Simulation summary

With r2SCAN+rVV10, we obtain for Ba substituting for Ti in ilmenite NiTiO3 (space group R-3) (1 in 8) (remark: not the ground state) a net μ_spin per cell of 14 Bohr magnetons and a highest spin magnetic moment among all atomic sites of 1.647 Bohr magnetons.
With DFT (PBEsol), we obtain for AlB2-type MgB2 (space group P6/mmm, No. 191) a N(E) within ~0.4 eV of E_F of 0.228 states/eV per atom.
With mTASK, we obtain for intermetallic Sr2Ag (space group C2/m, No. 12) a N(E) within ~0.2 eV of E_F of 0.704 states/eV per atom.
With DFT (LDA), we obtain for ordered Sc0.8Ga0.2N (space group Immm, No. 71) (remark: doubtful: it includes the strain energy of another functional's geometry) an E_f of -2.13 eV/atom.
Calculations on La2LuScO6 (lanthanum lutetium scandium oxide) (space group P-6m2, No. 187) with SevenNet-0 (machine-learned potential) yield a VRH shear modulus G of 55.55 GPa, an E_VRH of 147.1 GPa, a C11 of 214.5 GPa, a C12 of 120.3 GPa, a C13 of 98.07 GPa and a C33 of 194.2 GPa.
With hybrid DFT (HSE06), we obtain for intermetallic Ti2CuAl4 (space group R3m, No. 160) (remark: doubtful: it includes the strain energy of another functional's geometry) an E_f of -0.09 eV/atom.
Calculations on a neutral Ag-site vacancy (V_{Ag}) (next to 10 Ag and 2 Rh) in intermetallic RhAg8 (space group I4/mmm, No. 139) (27-atom simulation cell, Rh-rich chemical potentials) with hybrid DFT (HSE06) (remark: doubtful: it includes the strain energy of another functional's geometry) yield a ΔE_f of 1.23 eV.
Calculations on Rb2BaCd2Se3S (space group Cm, No. 8) with DFT (PBEsol) yield a conduction-band effective mass of 0.23 m0.
With DFT (PBEsol), we obtain for the (010) surface of Pd5Sn (space group Cmmm) (11.4 Å film) a N(E) within ~0.2 eV of E_F of 0.918 states/eV per atom.
With hybrid DFT (HSE06), we obtain for the (11-20) surface of Zn4S3Te (space group R3m) (5.9 Å film) an electron affinity χ of 3.20 eV.
With DFT (r2SCAN), we obtain for NbCo5 (space group C2/c) a N(E) within ~0.4 eV of E_F of 0.964 states/eV per atom, a spin polarization near the Fermi level of -53.69 % and a highest spin magnetic moment among all atomic sites of 1.650 Bohr magnetons.
Calculations on intermetallic Mn3Ni2(001) surface (space group P4/mmm, No. 123) (slab thickness = 7.6 Å) with DFT (r2SCAN) yield an E_vac − E_F of 3.99 eV.
Calculations on an isolated sheet of Ga3TeSeS (space group Cm, No. 8) (2-layer) with rVV10 yield a conduction-band effective mass of 0.15 m0.
With DFT (r2SCAN), we obtain for intermetallic Co2Pt(100) surface (space group Pnma, No. 62) (slab thickness = 7.7 Å) a calculated bandgap energy of 0.00 eV.
Calculations on the (10-10) surface of Cs2SnCl6 (cesium tin chloride) (space group P-3m1, No. 164) (slab thickness = 18.7 Å) with r2SCAN+SOC yield an ionization potential of 6.55 eV.
Calculations on Sr2RuNbO6 (space group Fm-3m) with rSCAN yield a N(E) within ~0.4 eV of E_F of 0.276 states/eV per atom, a spin polarization near the Fermi level of -79.85 % and a highest spin magnetic moment among all atomic sites of 0.804 Bohr magnetons.